First-principles data

Compound  Theory  Activation barrier from the adsorbed reactant [eV]
dissociation of adsorbed Ta(CH3O)5(NH) to adsorbed Ta(CH3O)4(NH) and CH3O on N-terminated ε-TaN(10-11)  RPBE//rev-vdW-DF2  0.02